Simulation summary

DFT (LDA) run on VWS3Se in P3m1 finished: density of states within about 0.4 eV of the Fermi energy = 0.382 states/eV per atom, electron spin polarization in an energy window around E_F = -11.31 %, highest spin magnetic moment among all atomic sites = 0.582 μ_B
DFT (PBEsol) run on tetragonal TiTaNiCu2 in P4/nmm, -1.2% (110) biaxial strain finished: volume per atom = 13.2 Å³/atom
optB88-vdW run on Nb6Co7 μ phase finished: calculated energy gap = 0.00 eV
r²SCAN+rVV10 run on rhombohedral Y4Pd2ZnGa in R-3m, at the lattice parameters of Y4Cu2ZnGa finished: density of states within about 0.2 eV of the Fermi energy = 0.582 states/eV per atom